First-principles data

r2SCAN+U gives BiCrNbO6 in Cmm2 an electron DOS mass mde of 0.63 m0, an effective density of states at the conduction band edge at 300 K of 1.2e+19 cm^-3, an energy separation to the next conduction band of the same spin of 1.79 eV, a ΔE from CBM to opposite-spin CBM of 0.04 eV, a hole effective mass mh* of 1.5 m0 and a m*_DOS,h of 2.1 m0.

r2SCAN+rVV10 gives K2ZrAs2S6 in P-3 an electron DOS mass mde of 6.9 m0, an effective density of states at the conduction band edge at 300 K of 4.5e+20 cm^-3, a gap to the next-higher conduction band of 0.48 eV, a hole effective mass mh* of 1.6 m0, a m*_DOS,h of 5.7 m0 and a NV (300 K) of 3.5e+20 cm^-3.